First-principles data

When the splitting of surface-bound HI into adsorbed hydrogen and iodine atoms on Mo(111) is calculated with RPBE//rev-vdW-DF2, the energy barrier for the surface reaction from the adsorbed initial state is 0.15 eV and the apparent activation energy relative to the gas-phase reactant is -0.04 eV. When the surface reaction CH3NH2_ads → CH2NH2_ads + H_ads on single-crystal Ru(0001) is calculated with r2SCAN+rVV10//rev-vdW-DF2 (remark: the same calculation in rev-vdW-DF2 missed its lab check), the energy barrier for the surface reaction from the adsorbed initial state is 0.69 eV and the apparent activation energy relative to the gas-phase reactant is -0.83 eV. We ran r2SCAN+rVV10//rev-vdW-DF2 on the surface reaction CH3COH_ads → CH2COH_ads + H_ads on single-crystal Rh(111) (remark: the same calculation in rev-vdW-DF2 missed its lab check; the slab's lower magnetic state isn't used) and found that its energy barrier for the surface reaction from the adsorbed initial state is 0.47 eV. When the surface reaction CH3CH2CH_ads → CH3CH2C_ads + H_ads on single-crystal Ir(111) is calculated with rev-vdW-DF2 (remark: this method missed its lab check; the saddle is mainly another motion than the bond's breaking), the energy barrier for the surface reaction from the adsorbed initial state is 0.06 eV.